Calculated properties

Q: What does rev-vdW-DF2 give for the band of the symmetric Si-C stretch of CH3 bonded to Si (mixed with the motion of the slab's own bonds; symmetric Si-O stretch of O bonded to two Si; one mode per cell) at the reacting site after the step O-H* + SiMe3(NMe2) → O-SiMe2(NMe2)* + CH4 on amorphous SiO2 with 4.1 OH per nm² (1.5 nm² cell) (remark: such values missed their lab check in r2SCAN+rVV10; one small patch, and a learned potential made the glass; the product may have lower forms; less sure, as it couples to atoms that were held)?
A: The harmonic frequency is 705 cm⁻¹.